DFT results

With PBEsol+D3(BJ), we obtain for orthorhombic SnSSe (space group No. 46) (Ima2 ordering, 57% unlike pairs) a total energy minus that of the Ima2 configuration in which 71% of pairs are unlike of -1.606 meV/atom.